Simulation summary

A vacancy of As in zinc-blende AlAs (space group F-43m) (net spin 1 μB at charge +2 and 0 μB at charge +1) was studied in HISS (remark: one charge is never the lowest (negative U); such values missed their lab check), where its relaxation energy (charge +2, from the geometry of charge +1) equals 0.73 eV, its Huang Rhys factor (charge +2, from the geometry of charge +1) equals 41, its effective phonon energy (charge +2, along the +2/+1 configuration coordinate) equals 17 meV, its relaxation energy (charge +1, from the geometry of charge +2) equals 0.65 eV, its Huang Rhys factor (charge +1, from the geometry of charge +2) equals 34 and its effective phonon energy (charge +1, along the +2/+1 configuration coordinate) equals 19 meV.
Within LAK on r2SCAN geometries, an O atom (bonded to 1 Ga and 2 Zn; 2.94 Å from the defect) at interstitial H (charge +1; as a hydroxyl; nearest metals Zn at 2.5 Å, Zn at 2.5 Å, Zn at 2.6 Å, Ga at 3.1 Å and In at 3.6 Å) in In-Ga-Zn oxide (amorphous, 1:3:6 metal atomic ratio) (remark: such values missed their lab check; a learned potential made the glass; includes a lasting rearrangement of the glass) is found to have a quadrupole coupling C_Q of ¹⁷O of 4.27 MHz.
the elementary step NH3* → NH2* + H* on the Rh(111) surface precovered by 2.5 Me-amd nm⁻² (1.57 nm² cell, Me-amd: N,N'-dimethylacetamidinate) was studied in harmonic transition-state theory on RPBE//rev-vdW-DF2, where its log10 of the forward rate constant in s⁻¹ (200 °C) equals 2.8, its log10 of the forward rate constant in s⁻¹ (300 °C) equals 4.7, its log10 of the forward rate constant in s⁻¹ (400 °C) equals 6.1, its log10 of the backward rate constant in s⁻¹ (300 °C, per site at unit coverages) equals 4.0 and its log10 of the reaction probability per collision from the gas (300 °C, if the layer doesn't block it) equals -11.6.
Within PBEsol ΔSCF on r2SCAN+rVV10 geometries, a Br atom (bonded to H, and to Zr of the surface) of intact adsorbed HBr on monoclinic ZrO2(-111) hydroxylated to 4.5 bridged OH groups/nm² (adsorbate coverage of 0.75 per nm²) (remark: not checked against measurements; at best metastable, as a reacted form is lower) is found to have a core-level Br 3d5/2 binding-energy shift (relative to Br bonded to H in gaseous HBr) of -1.07 eV.
Within LC-ωPBE-D3(BJ)/SMD//B3LYP-D4, the cleavage of the Si–Ge bond by aqueous OH⁻ in the Si(OH)F2-GeH3 cluster model of SiGe (microsolvated by 3 extra waters, 1 mol/L etchant, associative route) (remark: this method missed its lab check; the change with temperature is unreliable; ωB97M-V's barriers for Ge and SiGe are far above those from measured etch rates) is found to have a log10 of the Eyring rate per bond in s⁻¹ (80 °C, 1 mol/L of etchant) of 5.6.
Zr substituted at the W position in non-crystalline W4N (site-averaged) was studied in PBEsol on r2SCAN geometries (remark: not checked against measurements; a learned potential made the glass; only 1 site gave a value; sites were chosen for an easy hop of the host's atom), where its binding energy to a neighbouring W vacancy (positive if they attract) equals 0.64 eV, its barrier to hop into a neighbouring W vacancy equals 0.07 eV and its activation energy of the vacancy hop relative to W's own (barrier difference less binding) equals -1.93 eV.
Within ωB97M-V//r2SCAN+rVV10, the reaction Si2H6(g) + H* → SiH3* + SiH4(g) (exchange with a surface group; the molecule's Si atom gives one of its own H atoms to the leaving group, and takes the surface's) at a surface Sn atom next to Ge on Ge(001)-(2×1):H (2.56 nm² slab cell) (remark: not checked against measurements) is found to have an activation barrier (from the adsorbed state) of 1.92 eV, a transition-state energy (relative to the separated reactants) of 1.45 eV, a reverse barrier (from the adsorbed products) of 2.20 eV and an overall barrier (largest rise from any state to a later one, desorption included) of 1.92 eV.
A Re_Mo-H_i pair in 2H-MoS2 (space group P6_3/mmc, no. 194) (2H polytype, experimental lattice constants, charge state 0) was studied in DFT (r2SCAN), where its Bader charge of S (one atom 0.7 Å from the defect's centre) equals -0.36 e, its Bader charge of Mo (mean over 2 atoms 2.3 Å from the defect's centre) equals 1.23 e, its Bader charge of S (one atom 2.8 Å from the defect's centre) equals -0.60 e, its Bader charge of S (mean over 2 atoms 2.9 Å from the defect's centre) equals -0.58 e, its Bader charge of S (mean over 2 atoms 3.5 Å from the defect's centre) equals -0.62 e and its Bader charge of S (mean over 2 atoms 4.0 Å from the defect's centre) equals -0.63 e.
V_O–H complex near the a-HfO2/a-SiO2 interface (in the amorphous HfO2, 2.0 Å away from interface 1) was studied in HISS (remark: one site in one model; the defect moves or rebonds away from this site; a lower structure may be missing; the passivant doesn't stay bonded at the defect; a nearby site is lower; a lower state of another sort isn't counted; not checked against measurements), where its binding energy (positive if bound) relative to a free H atom (charge +2 before and after) equals 0.44 eV.
Within rev-vdW-DF2, the band of the W-O stretch of O bonded to C and W (mixed with the symmetric W-C stretch of C bonded to Mo, O and three W; 2 modes per cell) at the reacting site after the step Mo(CO)6 → Mo(CO)5* + CO* on clean (110) surface of tungsten (lateral cell size 1.1 nm²) (remark: not checked against measurements; the product may have lower forms) is found to have an infrared intensity (per cell, field normal to the surface) of 0.2 km/mol.
interstitial H in amorphous Ga-Zn oxide (Ga:Zn = 1:1) (162-atom sample no. 4) was studied in HSE06 (relaxed in HSE06) + transition-state theory with r2SCAN prefactors (remark: a learned potential made the glass; the activation energy is too high, to judge by measurements; the highest saddle's energy is only estimated), where its log10 of the defect's diffusivity in cm²/s (at 100 °C, Fermi level at the conduction band minimum, with trapping at charge -1) equals -16.3, its log10 of the defect's diffusivity in cm²/s (at 200 °C, Fermi level at the conduction band minimum, with trapping at charge -1) equals -13.1, its log10 of the defect's diffusivity in cm²/s (at 300 °C, Fermi level at the conduction band minimum, with trapping at charge -1) equals -11.1 and its log10 of the defect's diffusivity in cm²/s (at 400 °C, Fermi level at the conduction band minimum, with trapping at charge -1) equals -9.7.
Ga on Al's site near the interface of amorphous Al2O3 on amorphous In3GaZn2O8 (4.4 Å into the amorphous Al2O3 from interface 2, at a site bonded to 5 O) was studied in DFT (r2SCAN) (remark: one site in one model; shallow levels aren't counted), where its stable charge across the gap of amorphous In3GaZn2O8 equals 0.00 e.
Within DFT (r2SCAN), the 13 O atoms (those within 4 Å of the defect) at an O vacancy (charge +2; the missing O was bonded to 3 In; nearest metals In at 1.8 Å, In at 2.1 Å, In at 2.5 Å, In at 3.3 Å and Ga at 3.3 Å) in amorphous In-Ga mixed oxide with a molar In-to-Ga ratio of 2:1 (remark: not checked against measurements; a learned potential made the glass; includes a lasting rearrangement of the glass; without the cell's charged background, about 0.2 eV higher per unit of positive charge) is found to have a mean initial-state O 1s binding-energy shift (relative to the same atoms without the defect) of 0.04 eV.
gaseous PO2F (name: fluorodioxophosphorus) was studied in binary-encounter-Bethe (BEB) theory on Hartree-Fock orbitals with an ωB97M-V threshold (remark: this method missed its lab check), where its peak total electron-impact ionization cross section equals 5.57 Å².
the reaction Cu(CH3CH(CH2)CH3)* → Cu(CH3C(CH2)CH3)* + H* on Al/Cu-terminated η2-CuAl(001) (axes b < c < a) was studied in rev-vdW-DF2 (remark: this method puts whole depositions too far uphill), where its reaction energy (each species adsorbed separately) equals 0.38 eV.
Within rev-vdW-DF2 on r2SCAN+rVV10 geometries, one Cd atom on a free-standing octahedral (1T) TiS2 monolayer missing one S atom from its upper face (remark: the same calculation in r2SCAN+rVV10 missed its lab check) is found to have a binding energy (at its deepest site, against the free atom, positive if bound) of 0.90 eV, an energy relative to the free atom (at the transition state for passing through) of 1.32 eV, an energy relative to an adatom on the pristine sheet (at its deepest site) of -0.59 eV and an energy relative to an adatom on the pristine sheet (at the transition state for passing through) of 1.63 eV.
Within DFT (r2SCAN), an extra Cl atom in amorphous Ta50N32O18 (mean over cells, at the most stable site) (remark: a most stable site has a host atom moved to another place, and a lower one may have been missed; a learned potential made the glass) is found to have a distance from Cl to the nearest host atom of 2.49 Å and a coordination number of Cl of 5.7.
Within r2SCAN on HSE06 geometries, a Mn_Ga-V_Ga pair in wurtzite GaN (charge -2, spin 3/2, about Cs symmetry, nucleus: Ga with 4 N at 1.85 to 1.98 Å, 3.17 Å from the atom with the most spin, mean of 2 alike) (remark: may be spin-contaminated) is found to have a quadrupole coupling eQVzz/h of ⁶⁹Ga of -30.8 MHz and a net spin on the atom (in its Voronoi cell) of 0.011 electrons.
La on Zr's site next to La on Zr's site in HfZrO4 (space group Pc) (polar orthorhombic phase, Hf and Zr in alternate (001) planes, charge -1, spin 1/2, about C1 symmetry, nucleus: Zr with 7 O at 2.02 to 2.28 Å, 2.12 Å from the atom with the most spin) was studied in DD-PBE0 on HSE06 geometries (remark: this charge is never the stable one; the isotropic part is numerically unsure by about 3 MHz; the isotropic part lacks core polarization), where its isotropic ⁹¹Zr hyperfine coupling a equals 14.8 MHz.
Within LDA on r2SCAN+rVV10 geometries, a polar Pca2_1 ZrO2(001) slab between the (110) faces of two molybdenum electrodes shorted together (8 cation planes thick, bcc Mo strained to fit the film, abrupt single-domain model, polarization counted from cubic fluorite, with 1/2 H added for each outermost cation at its top interface, polarized toward the top interface) (remark: not checked against measurements; includes any change in the interface's reconstruction) is found to have an energy change from the stoichiometric interface (relative to H2 at 0 K, uncorrected) of -0.87 eV per H added.
a freestanding HfO2 membrane with (001) faces and 6 cation layers, derived from the polar oIII polymorph (Pca2_1) (polar c axis, 1×2 supercell, 1 F⁻ adsorbed on the positive surface and as many O replaced by F on the negative surface per 52 Å² cell) was studied in r2SCAN+rVV10 (remark: not checked against measurements; includes the effect of the field from its faces' net charge; rough, as the bare film leaves this phase), where its energy change from the bare film (per pair of charges put on the faces, taking up HF and giving off H2O, negative if favorable) equals -0.529 eV.
The etch step (*Si)3Si(OH) + HBr(g) → (*Si)3SiBr + H2O(g) (HBr replacing OH) on Si(111), with one OH on each top Si atom (1.15 nm² cell) was studied in RPBE//r2SCAN+rVV10 (remark: not checked against measurements; a proton is already shared or passed in the adsorbed state), where its adsorption energy before reaction (negative if bound) equals -0.06 eV.
The reaction Ga(C2H5)3(g) → Ga(C2H5)2* + C2H5* (dissociative adsorption; Ga(C2H5)2 goes to the P atom and C2H5 to the In atom) at two bonded surface atoms (bare In and bare P) on adsorbate-free InP(110) (periodic cell with a 1.47 nm² cross section) was studied in r2SCAN+rVV10, where its Ga-P distance at the transition state (a bond that the reaction forms) equals 2.43 Å, its C-In distance at the transition state (a bond that the reaction forms) equals 2.37 Å and its Ga-C distance at the transition state (a bond that the reaction breaks) equals 2.40 Å.
Within RPBE//r2SCAN+rVV10, the reaction Zn(C2H5)2(g) → ZnC2H5* + C2H5* (dissociative adsorption; ZnC2H5 goes to the As atom and C2H5 to the In atom) at two bonded surface atoms (bare In and bare As) on clean (110)-oriented InAs surface (1.57 nm² slab cell) (remark: r2SCAN+rVV10 missed its lab check on barriers) is found to have an activation barrier (from the adsorbed state) of 0.27 eV, a transition-state energy (relative to the separated reactants) of 0.69 eV, a reverse barrier of 0.78 eV and an overall barrier (largest rise from any state to a later one) of 0.69 eV.
Within LAK with a full core hole on r2SCAN geometries, an O atom (neighbours Zn at 1.99 Å (which has 4 O), In at 2.03 Å (4 O), In at 2.09 Å (6 O)) in InGaZnO4 quenched into the amorphous state at 270 K ps⁻¹ (pristine structure from quench run 7, 1 eV line broadening, absolute energy scale set by the measured peak of ZnO) (remark: not checked against measurements; a learned potential made the glass) is found to have a peak cross-section of the O K-edge absorption (1st of 3 peaks) of 0.73 Mb, a peak cross-section of the O K-edge absorption (2nd of 3 peaks) of 0.96 Mb and a peak cross-section of the O K-edge absorption (3rd of 3 peaks) of 0.72 Mb.
Within DFT (PBEsol), the band of the C-H stretch of CH bonded to two C and two Mo (4 modes per cell) at the reacting site before the step C5H5* → C5H4* + H* (earlier: Cp is adsorbed alone) on clean (110) surface of molybdenum (lateral cell size 1.1 nm²) (remark: not checked against measurements) is found to have an infrared intensity (per cell, field normal to the surface) of 0.7 km/mol.
Within DFT (r2SCAN), Sn segregant at the coincidence interface between Rh(111) and β-Si3N4(0001) (solute in place of Rh, 1.1 Å away from the interface plane, areal density one solute per 1.56 nm², 25:3 cell matching, rotation angle 30°, Si3N4 in-plane strains of 2% and 2%) (remark: not checked against measurements; an idealized interface, with no sites tried inside the Si3N4) is found to have a segregation energy from a substitutional site in bulk Rh (negative if bound) of -0.56 eV.
the reaction SiF3N(CH3)2* → N(CH3)2* + SiF3* on Co/Si-terminated CoSi(100) was studied in harmonic transition-state theory on rev-vdW-DF2 (remark: this method missed its lab check on barriers; the saddle is mainly another motion than the bond's breaking), where its log10 of the reaction probability per collision from the gas (300 °C) equals -2.8.
Within r2SCAN+rVV10 on rev-vdW-DF2 geometries, an ordered monolayer of the sulfonic acid C10H5F17O3S (R-SO3H → RSO3* + H*, R = 1H,1H,2H,2H-perfluorodecyl, H* on a surface anion) on pristine (0001) surface of hexagonal La2O3 (coverage 2.99 molecules nm⁻², 2 per surface cell) (remark: this kind of calculation missed its lab check; such changes were mostly too negative; includes a rearrangement of the surface) is found to have a change in work function on coating (the step in the vacuum level, with no band bending) of -0.41 eV.
Within r2SCAN+rVV10, a surface O atom (bonded to Si, and to Sb of the adsorbate; 0.4 Å below the adsorbate-free surface's top heavy atom) beside the adsorbed product of the step O-Sb(NMe2)2* + H2S → O-Sb(NMe2)(SH)* + HNMe2 (earlier: Sb(NMe2)3 binds at O-H and loses NMe2 as HNMe2) on (101) face of alpha-cristobalite SiO2 carrying 4.9 hydroxyls per square nanometre as single silanols (adsorbate coverage of 0.61 per nm²) (remark: the product may have lower forms) is found to have a bond length O-Si of 1.61 Å and a bond length O-Sb (to the adsorbate) of 1.97 Å.
Ti at the coincidence interface of Rh(111) with bcc Ta(110) (one solute atom per 0.75 nm², matched at 6:5 surface cells, rotated by 19.5°, Ta strained by -0.4% and -2.4%) was studied in DFT (PBEsol) (remark: the same calculation in r2SCAN missed its lab check; an idealized interface, with no sites tried inside the Ta; the conductor would break within itself first), where its Rice-Wang change in the work of separation per solute atom (negative if embrittling) (solute on the Ta fracture surface) equals 3.11 eV.
a near-interfacial (V_O + H) defect in the a-Al2O3/bixbyite In2O3(001) heterostructure (in the amorphous Al2O3, 0.0 Å away from interface 2) was studied in hybrid DFT (HSE06) (remark: one site in one model; shallow levels aren't counted; the passivant doesn't stay bonded at the defect; includes a wider rearrangement of the stack; its depth differs with its charge), where its stable charge with the Fermi level at the VBM of bixbyite In2O3 equals 3 e and its stable charge with the Fermi level at the CBM of bixbyite In2O3 equals 1 e.